DFT results

the electron-impact fragmentation of MoCl₂I gas into the cation MoClI⁺ and the atomic anion Cl⁻ was studied in r2SCAN-D4//ωB97X-D3(BJ) (remark: not checked against measurements), where its thermochemical threshold energy at 0 K equals 8.67 eV.